{"formula": "an N vacancy with added 2 H near the interface of Al2O3 on GaN(0001)", "case": "6.2 Å into the GaN from interface 2, the N face, (000-1), of GaN against Al2O3", "xc": "HISS", "remark": "one site in one model; shallow levels aren't counted; the passivant doesn't stay bonded at the defect", "energetically favoured charge state with EF at the top of the GaN valence band [e]": 3, "equilibrium charge state with EF at the conduction band edge of GaN [e]": -1}